crystal, symmetry, system, theory, remark, result
bcc Mo(110) / 4 atomic planes of CsCl-type NiAl(110) / bcc Mo(110) junction, -, "films in order from the bottom, supercell of 6/4/6 surface cells, strained ≤ 3.1% to match, close-packed rows of each film at 16° then 16° to those of the film below", r2SCAN, an idealized interface, net Bader charge per area of the lower Mo -0.6 e/nm²; net Bader charge per area of the NiAl 1.2 e/nm²; net Bader charge per area of the upper Mo -0.6 e/nm²
clean (-111)-oriented monoclinic HfO2 surface, -, "surface Hf atom (bonded to 6 O, and to N of the adsorbate; 0.8 Å below the adsorbate-free surface's top heavy atom; one of 2 alike) beside intact adsorbed Zr(NMe2)4, θ = 0.76 nm⁻²", PBEsol ΔSCF on r2SCAN+rVV10 geometries, "its lab check passed, but had no case like this; its calibration, in a metal, may not carry over; less sure for a transition metal in a compound", "core-level Hf 4f7/2 binding energy (from the vacuum level of the adsorbate-free surface, calibrated to one measured line) 21.02 eV"
rutile GeO2, P42/mnm, "Sc on Ge's site, in its lowest form at each charge", DD-r2SCAN, not checked against measurements, "lowest principal value of the elastic dipole (positive if it expands the crystal) (charge -1, Fermi level at the valence band top) 9.7 eV; middle principal value of the elastic dipole (positive if it expands the crystal) (charge -1, Fermi level at the valence band top) 19.5 eV; highest principal value of the elastic dipole (positive if it expands the crystal) (charge -1, Fermi level at the valence band top) 19.9 eV"
Si-site vacancy in the interface region of SiO2 on a 4H-SiC(11-20) substrate, -, "in 4H-SiC, d = 3.8 Å from interface 1, site CN = 4 (C)", HSE06, one site in one model; one charge is only metastable; this method missed its lab check, vertical level above valence band of 4H-SiC (charge -3 to -4) 3.85 eV; relaxation energy after the vertical transition (charge -3 to -4) 0.44 eV; vertical level above valence band of 4H-SiC (charge -4 to -3) 3.03 eV; relaxation energy after the vertical transition (charge -4 to -3) 0.38 eV; mass-weighted displacement ΔQ between the charge states (-3/-4) 0.9 amu^½ Å
hafnon (HfSiO4), -, "complex of B incorporated on the Si sublattice and H in an interstitial position (B_Si–H_i), charge -1, spin 1/2, about C1 symmetry, nucleus: B with 3 O at 1.44 to 1.48 Å, part of the defect and with the most spin", PBEsol on HSE06 geometries, this charge is never the stable one, isotropic ¹¹B hyperfine coupling a 199 MHz; axial ¹¹B hyperfine coupling b (A∥ = a + 2b) 26.0 MHz; quadrupole coupling eQVzz/h of ¹¹B -0.53 MHz; net spin on the atom (in its Voronoi cell) 0.388 electrons
parallel-aligned GaS homobilayer with AbbA-BccB stacking order, -, "biaxial strain of -2%, stacking sequence read from the bottom up, capital letters denote anions", LDA, not checked against measurements, interlayer spacing between the facing atomic planes 3.049 Å; electrostatic potential step (vacuum above minus below) -24.9 mV; interlayer shear mode of rigid layers 16.0 cm-1; interlayer breathing mode of rigid layers 29.0 cm-1; mean electrostatic potential at the upper layer's atoms minus the lower's -24.7 mV
homogeneous gas reaction Al(C2H5)3 + Br → Al(C2H4)(C2H5)2 + HBr (abstraction by Br), -, -, ωB97M-V//ωB97X-D3(BJ), -, Eckart tunneling factor at the highest transition state (100 °C) 1; Eckart tunneling factor at the highest transition state (200 °C) 1; Eckart tunneling factor at the highest transition state (300 °C) 1; Eckart tunneling factor at the highest transition state (400 °C) 1
reaction ZrBr2* + H* → ZrBr* + HBr* on Si-terminated ZrSi2(021) (axes c < a < b), -, -, harmonic transition-state theory on rev-vdW-DF2, "this method missed its lab check on barriers; only an estimate, as no saddle converged", "log10 of the forward rate constant in s⁻¹ (200 °C, per site at unit coverages) -8.9; log10 of the forward rate constant in s⁻¹ (300 °C, per site at unit coverages) -5.0; log10 of the forward rate constant in s⁻¹ (400 °C, per site at unit coverages) -2.2; log10 of the backward rate constant in s⁻¹ (300 °C, per site at unit coverages) 12.4"
polar orthorhombic (Pca21) ZrO2 with Be on 3.12% of the cation sites and compensating vacancies on 1.56% of the O sites, -, "(001) thin film, 0% epitaxial strain, one Zr31BeO63 SQS supercell, lowest unconstrained path found for ferroelectric switching of 32 f.u.", r2SCAN+rVV10, not checked against measurements, switching barrier 19.5 meV per formula unit
hydroxylated wz-ZnO(0001) (5.6 μ-OH nm⁻²), -, "surface Zn atom (bonded to 4 O; 1.3 Å below the adsorbate-free surface's top heavy atom; one of 4 alike) beside intact adsorbed C2H4, θ = 0.92 nm⁻²", r2SCAN ΔSCF on r2SCAN+rVV10 geometries, the slab has an unscreened polarization field; a bond of the surface opens, final-state (screening) part of the Zn 2p3/2 shift (relative to the substrate's own line) 0.19 eV
(101) surface of α-cristobalite SiO2 with 4.9 Q³ silanols per nm², -, "reaction O-H* + SiHMe3 → O-SiMe3* + H2 (first ligand exchange), cell area 1.63 nm²", transition-state theory on r2SCAN+rVV10, this method missed its lab check on barriers, "log10 of the rate constant of crossing the barrier in s⁻¹ (from the adsorbed state, 300 °C) -1.6; log10 of the rate constant of crossing the barrier in s⁻¹ (from the adsorbed state, 400 °C) 0.4"
cubic zinc-blende ZnS with 41.7% of the cations substituted by Mg, -, "unstressed, disorder represented by a single Zn28Mg20S48 quasirandom cell", r2SCAN+rVV10, the same calculation in HSE06 missed its lab check, theoretical band gap (counting any defect levels) 3.2 eV
"amorphous multicomponent oxide with In, Ga and Zn cations in a mole ratio of 2:3:1", -, "Ga atom (neighbours O at 1.81, 1.85 and 1.85 Å; nearest metal In at 2.97 Å; 1.63 Å from the defect) at an O vacancy with one H 2.3 Å away (charge 0; as H on metal; the missing O was bonded to 2 In and 1 Ga; the metals nearest to the vacant site are Ga at 1.6 Å, In at 1.9 Å, In at 3.3 Å, In at 3.4 Å and Ga at 3.6 Å)", r2SCAN, a learned potential made the glass; this form is never the stable one in HSE06, net s spin on the atom (in its PAW sphere) 0.050 electrons; net p spin on the atom (in its PAW sphere) 0.077 electrons; net d spin on the atom (in its PAW sphere) 0.017 electrons
the reaction Ir(EtCp)(cod)* + O* → Ir(cyclo[CCH2CH2CHCHCH2CH2CH])(EtCp)* + OH* on Ir(100), -, "cod: 1,5-cyclooctadiene", harmonic transition-state theory on RPBE//rev-vdW-DF2, a lower minimum lies just before the saddle, "log10 of the forward rate constant in s⁻¹ (200 °C, per site at unit coverages) -5.6; log10 of the forward rate constant in s⁻¹ (300 °C, per site at unit coverages) -2.3; log10 of the forward rate constant in s⁻¹ (400 °C, per site at unit coverages) 0.0"
zinc blende ZnS, "F-43m, no. 216", "vanadium incorporated on the Zn sublattice, spin-polarized, total moment 2 μB at charge state +1 and 3 μB at charge state 0", HSE06, such energies were too low in their lab check, vertical emission energy if radiative (electron capture at charge +1) 1.11 eV; vertical photoionization energy (electron release from charge 0) 2.08 eV; vertical emission energy if radiative (hole capture at charge 0) 1.30 eV; vertical photoionization energy (hole release from charge +1) 2.27 eV
wurtzite AlN, "P63mc, no. 186", "Ag incorporated on the Al sublattice (Ag_Al), charge 0, spin 1, about C1 symmetry, nucleus: Al with 4 N at 1.88 to 1.90 Å, 4.6 Å from the atom with the most spin", HSE06, -, quadrupole coupling eQVzz/h of ²⁷Al 3.43 MHz; field-gradient asymmetry η 0.03; net spin on the atom (in its Voronoi cell) 0.000 electrons; net s spin on the atom (in its PAW sphere) -0.002 electrons; net p spin on the atom (in its PAW sphere) -0.003 electrons; net d spin on the atom (in its PAW sphere) 0.002 electrons